DFT results

When Ag3CuF6 [R-3, rhombohedral] is calculated with r2SCAN meta-GGA, the electron density of states mass is 15 m_e, the effective density of conduction states at 300 K is 1.5e+21 per cm³, the distance to the next conduction band of its spin is 0.00 eV, the hole mass is 44 m_e, the hole density of states mass is 23 m_e and the effective density of valence states at 300 K is 2.7e+21 per cm³.
When C10H8N2O2S2Sn [P-1] is calculated with r2SCAN+rVV10, the electron density of states mass is 2.9 m_e, the effective density of conduction states at 300 K is 1.3e+20 per cm³, the distance to the next conduction band is 0.07 eV, the hole mass is 4.8 m_e, the hole density of states mass is 6.5 m_e and the effective density of valence states at 300 K is 4.2e+20 per cm³.
When Sr2CeN2Cl2 [I4/mmm, tetragonal] is calculated with r2SCAN meta-GGA, the electron density of states mass is 30 m_e, the effective density of conduction states at 300 K is 4.2e+21 per cm³, the distance to the next conduction band is 0.00 eV, the hole mass is 1.2 m_e, the hole density of states mass is 12 m_e and the effective density of valence states at 300 K is 1e+21 per cm³.
When ZrHSeCl [R3m, rhombohedral] is calculated with r2SCAN+rVV10, the electron density of states mass is 4.5 m_e, the effective density of conduction states at 300 K is 2.4e+20 per cm³, the distance to the next conduction band is 0.21 eV, the hole mass is 0.77 m_e, the hole density of states mass is 4.0 m_e and the effective density of valence states at 300 K is 2e+20 per cm³.